Within PBEsol (partly with r2SCAN force constants) + T-matrix and Boltzmann transport, barium substituting for silicon (BaSi) in 4H-carborundum in P63mc (4H polytype, quasi-cubic (k) Si site, charge -2, no free-carrier scattering, 1e20 defects/cm³) (remark: the same calculation in r2SCAN missed its lab check on dopants that give free carriers; the defect's scattering is probably a little low; from a small supercell, whose images affect the defect strongly) is found to have a κL (⊥ c, 300 K) of 121 W m⁻¹ K⁻¹ and a κL ∥ c at 300 K of 111 W m⁻¹ K⁻¹.